With r2SCAN+rVV10, we obtain for the reaction O-InMe2* + O → O-InMe(CH2)* + OH (hydrogen abstraction by a radical; following O-H* + InMe3 → O-InMe2* + CH4; the grafted In is bonded to one O and one OH of the surface) on α-cristobalite SiO2(101) at a hydroxyl coverage of 4.9 nm⁻² (one OH per silanol Si) (A_cell = 1.63 nm²) (remark: not checked against measurements; no other adsorption site was searched) a reactant Ead (negative for exothermic adsorption) of -0.44 eV.

With HSE06-D3(BJ)//r2SCAN+rVV10, we obtain for the reaction Si3H8(g) → SiH(SiH3)2* + H* (dissociative adsorption) at the two atoms of the upper terrace's last dimer (bare Si and bare Si) on otherwise H-passivated Si(001)-2×1 surface with rebonded SB steps (in-plane supercell area 4.73 nm²) (remark: not checked against measurements) a pre-reaction adsorption energy, negative when bound of -0.70 eV and a reaction energy from separated reactants to product of -2.72 eV.